DFT results

When Mg2TiPb (P4/mmm, no. 123) (cell parameters taken from Mg2TiHg) is calculated with SG4, the density of states N(E) averaged over approximately EF ± 0.2 eV is 0.607 states/eV per atom, the avg. Fermi velocity vF is 3.849 10⁵ m/s, the G_Hill is 54.44 GPa, the aggregate Young's modulus Y (VRH) is 135.6 GPa, the elastic tensor component C11 is 147.3 GPa and the elastic tensor component C12 is 77.69 GPa. When MnCu4ZnAlGa (P4/mmm, no. 123) is calculated with LDA, the density of states N(E) averaged over approximately EF ± 0.2 eV is 0.372 states/eV per atom, the spin polarization near the Fermi level is -10.70 % and the largest local spin magnetic moment μ_spin is 2.934 μ_B. When Ag3Sb2 (Ibam, no. 72) is calculated with HSEsol, the density of states N(E) averaged over approximately EF ± 0.2 eV is 0.365 states/eV per atom. We ran LDA on PdAu5Cu4 (Cmmm) and found that its density of states N(E) averaged over approximately EF ± 0.2 eV is 0.277 states/eV per atom. We ran rev-vdW-DF2 on GaSb2Se (R3m) (+1.8% shear strain between [0001] and [11-20]) and found that its density of states N(E) averaged over approximately EF ± 0.2 eV is 0.431 states/eV per atom, its avg. Fermi velocity vF is 6.259 10⁵ m/s, its strain energy is -0.066 meV/atom and its shearing stress is 0.022 GPa. We ran r2SCAN on BaAu4Bi4 (I4/m, no. 87) (cell parameters taken from CaAu4Bi4) and found that its density of states N(E) averaged over approximately EF ± 0.2 eV is 0.339 states/eV per atom. When ordered In0.75Al0.25P (R-3m, no. 166) (under uniaxial strain of +1.5% in the [0001] direction) is calculated with r2SCAN (remark: doubtful), the density of states N(E) averaged over approximately EF ± 0.2 eV is 0.448 states/eV per atom. When TiCo7 (Fm-3m) is calculated with PBEsol, the density of states N(E) averaged over approximately EF ± 0.2 eV is 1.231 states/eV per atom, the spin polarization near the Fermi level is -47.23 % and the largest local spin magnetic moment μ_spin is 1.495 μ_B. When Ti4MoSi3 (Cmmm, no. 65) is calculated with r2SCAN, the density of states N(E) averaged over approximately EF ± 0.2 eV is 0.825 states/eV per atom. When NbW4Mo5 (P4/mmm, no. 123) (under uniaxial strain of +2% in the [001] direction) is calculated with PBEsol, the density of states N(E) averaged over approximately EF ± 0.2 eV is 0.611 states/eV per atom and the uniaxial stress (tension positive) is 8.226 GPa. When Hf5ZrC2P2 (Amm2, no. 38) (biaxially strained by -1.5% in the (100) plane) is calculated with r²SCAN+SOC, the density of states N(E) averaged over approximately EF ± 0.2 eV is 0.318 states/eV per atom. We ran TPSS on CsKTl2Pb2 (P4mm, no. 99) (remark: doubtful: the k-mesh, or the interpolation on it, may be too coarse) and found that its density of states N(E) averaged over approximately EF ± 0.2 eV is 0.355 states/eV per atom. When B2 CuZr is calculated with r2SCAN, the density of states N(E) averaged over approximately EF ± 0.2 eV is 1.365 states/eV per atom and the avg. Fermi velocity vF is 2.933 10⁵ m/s. When MgLa2TaO6 (R-3, no. 148) (biaxially strained by -2% in the (11-20) plane) is calculated with r2SCAN, the density of states N(E) averaged over approximately EF ± 0.2 eV is 0.379 states/eV per atom, the strain energy is 9.813 meV/atom and the mean in-plane stress σ∥ (positive = tensile) is -6.335 GPa. We ran LAK on SrLaZn2Si2 (P-3m1, no. 164) (ε_biax = +2.25% in the (0001) plane, all other strains zero) and found that its density of states N(E) averaged over approximately EF ± 0.2 eV is 0.365 states/eV per atom. We ran rVV10 on Zr3Rh2Ga4 (P-6, no. 174) (8 GPa) and found that its density of states N(E) averaged over approximately EF ± 0.2 eV is 0.325 states/eV per atom.